DFT results

| compound | case | method | remark | enthalpy at 298 K relative to the separated reactants [kJ/mol] |
|---|---|---|---|---|
| intermediate of the gas-phase ligand exchange Co(Me-amd)2 + AlH3 → CoH(Me-amd) + AlH2(Me-amd) | quartet, with both the old and the new bonds; Me-amd: N,N'-dimethylacetamidinate | PW6B95-D3(BJ)//ωB97X-D3(BJ) | not checked against measurements | -220.6 |
| product complex of the gas-phase ligand exchange MoO2(acac)2 + Al(CH3)3 → MoO2(acac)(CH3) + Al(acac)(CH3)2 | singlet; acac: acetylacetonate | r2SCAN-D4//ωB97X-D3(BJ) | not checked against measurements | -160.6 |
| product complex of the gas-phase ligand exchange MoO2F2 + Al(N(CH3)2)3 → MoO2(N(CH3)2)F + Al(N(CH3)2)2F | singlet | PBE0-D3(BJ)//ωB97X-D3(BJ) | not checked against measurements | -267.3 |